{"formula": "NaAuCo2O4", "sg": "C2/m", "xc": "PET-OMAD-S (machine-learned potential)", "remark": "doubtful: the cell and its end members may not have kept one structure", "ΔE_mix vs. P63/mmc AuCoO2 and P63/mmc NaCoO2 [meV per atom]": 93.25}
{"formula": "NaAu3Co4O8", "sg": "Imm2", "xc": "r2SCAN+rVV10", "remark": "doubtful: it includes the strain energy of another functional's geometry", "ΔE_mix vs. P63/mmc AuCoO2 and P63/mmc NaCoO2 [meV per atom]": 52.80}